Within GGA-PBEsol, tetragonal intermetallic Li2In3 (space group P4/m) is found to have a cell volume per atom of 20.7 Å³/atom.

Sr4Hf3O10 (space group I4/mmm) was studied in GGA-PBE, where its net magnetic moment μ equals 0.00 μB per atom.

cubic barium titanium niobium oxide (Ba2TiNbO6) (space group Fm-3m) was studied in GGA-PBE, where its cell volume per atom equals 13.5 Å³/atom.

rhombohedral AlC2KO6 (space group R-3c) was studied in r2SCAN+rVV10, where its cell volume per atom equals 11.2 Å³/atom.

Within r²SCAN, hexagonal strontium cadmium fluoride (Sr2CdF6) (space group P-62m) is found to have a ρ of 5.50 g/cc, an energy relative to the most stable decomposition products of 46 meV per atom and a crystal binding energy relative to isolated atoms of 4.72 eV/atom.

hexagonal uranium molybdenum phosphide (UMo13P9) (space group P-6m2) was studied in r²SCAN, where its ρ equals 8.70 g/cc, its energy relative to the most stable decomposition products equals 11 meV per atom, its crystal binding energy relative to isolated atoms equals 5.34 eV/atom and its total density of states (TDOS) at E_F equals 0.45 per eV per atom.

Within HSE, cubic samarium monobismuthide (SmBi) (space group Fm-3m) (remark: 4f levels left out) is found to have a computed band-gap energy of 0.00 eV.

rhombohedral rubidium barium molybdenum oxide (Rb2BaMo2O8) (space group R-3m) was studied in r²SCAN, where its ρ equals 4.41 g/cc and its crystal binding energy relative to isolated atoms equals 5.39 eV/atom.

trigonal thallous nitrite (TlNO2) (space group P3121) was studied in r2SCAN+rVV10, where its ΔH_f equals -0.47 eV/atom. As measured, TlNO2 (cubic, Pm-3m) has a formation enthalpy of -142 kJ/mol (298 K).

hexagonal scandium nickel arsenide (ScNiAs) (space group P-62m) was studied in r²SCAN, where its ΔH_f equals -1.05 eV/atom.

Within r²SCAN, tetragonal actinium zinc hafnium oxide (Ac2ZnHfO6) (space group I4/m) is found to have a ΔH_f of -3.32 eV/atom.

tetragonal hafnium zirconium niobium telluride (HfZrNb2Te2) (space group P4mm) was studied in GGA-PBE, where its computed band-gap energy equals 0.00 eV.